Simulation summary

| crystal | space group | functional | remark | result |
|---|---|---|---|---|
| hexagonal S8TaW3 | No. 187 | GFN1-xTB (tight binding) | doubtful: it relaxed to a cell whose proportions differ from the given one's by over 8% | lowest zone-center optical phonon frequency (negative if imaginary) 11.00 1/cm |
| Ta3W2CN4 | P3m1 | BEEF-vdW | - | formation energy per atom -0.63 eV/atom |
| rhombohedral CsF6Fe | No. 148 | WC | - | volume per atom 16.6 A^3/atom |
| rhombohedral Cl2GeLa2 | No. 166 | rev-vdW-DF2 | - | volume per atom 30.3 A^3/atom |